Simulation summary

Within r2SCAN, Ba1 Lu2 Se5 Zn1 (#140) is found to have a calculated band-gap energy of 1.00 eV. Within HSE06, Au2 Ca1 Sc1 Ta1 (#119) (at the lattice parameters of CaScTaIr2) is found to have a calculated band-gap energy of 0.00 eV. Br1 Cl1 O2 Pb2 Zn1 (#8) was studied in DD-r2SCANH, where its calculated band-gap energy equals 4.01 eV. Within HSE06, antiperovskite Sr3SnO (Pm-3m) (+0.8% uniaxial strain along [001]) is found to have a calculated band-gap energy of 0.18 eV.